First-principles data

[HSE06+D3(BJ)] ordered GaSe0.375S0.625 [P1]: calculated widest gap near the Fermi level = 2.138 eV, calculated gap between filled and empty levels = 2.138 eV
[DFT-HSE06] Zr5Ge4 [P63/mcm], Mo substituting for Zr (8-fold site), 1 in 20 (remark: doubtful): substitution energy = 0.96 eV
[DFT-PBEsol] Sc2Pt9Ni [P4/mmm], Ag incorporated on the Pt sublattice (site 1 of 4), 1/18 substitution (remark: doubtful): net spin moment of the cell = 0.838 μB, largest spin moment on one atom = 0.246 μB
[DFT-HSE06] BaNb2O6 [C2/m], neutral Cu interstitial, 27-atom cell, from the pure elements (remark: doubtful: it includes the strain energy of another functional's geometry): formation energy = 2.64 eV
[sX-LDA] HgSe [Pmn2_1], (100) facet, d_slab = 7.9 Å (remark: doubtful: a label or description may not fit the structure that was computed): electron affinity = 4.75 eV
[DFT-PBEsol] Zr4NiCu [I422], (100) facet, d_slab = 9.8 Å: surface energy = 2.00 J/m2
[DFT-HSE06] LiCuZnHfS4 [P222]: calculated band gap = 2.33 eV
[DFT-r2SCAN] RbGeVCl6 [P312], neutral interstitial He atom, 27 atoms per supercell: largest shift of a host atom = 0.035 Å
[r²SCAN+D3(BJ)-ATM] 15R-SiC, Pt incorporated on the Si sublattice (site 4 of 5), 1/35 substitution: calculated widest gap near the Fermi level = 0.987 eV, calculated gap between filled and empty levels = 0.000 eV [experiment: undoped SiC (15R, R3m): band gap = 3.0 eV (indirect)]
[EAM (force field)] Co3Pt3Ni2 [Immm]: lowest optical phonon at the zone centre (negative if imaginary) = 90.05 cm⁻¹
[DFT-r2SCAN] AgCu4Al3 [Pmma], Au incorporated on the Ag sublattice, 1/4 substitution: density of states within about 0.4 eV of the Fermi level = 0.222 states/eV per atom
[DFT-r2SCAN] NiO2F [C2221], neutral O interstitial, 32-atom cell: largest shift of a host atom = 0.612 Å